Calculated properties

PBEsol predicts that Sr2Au3ZnGa4 in P-4m2, tetragonal has a bulk modulus of 76 GPa.
PET-MAD-S 1.6 (machine-learned potential) gives HgGe2SnS4 in Cmmm, orthorhombic a bulk modulus of 62 GPa.
r2SCAN predicts that Co5RuAl6 in Cmmm, orthorhombic (on the lattice of Rh5RuAl6) has a bulk modulus of 114 GPa.
PET-OMat-S (machine-learned potential) predicts that CrFe5Al2 in I4/mmm, tetragonal has a bulk modulus of 164 GPa.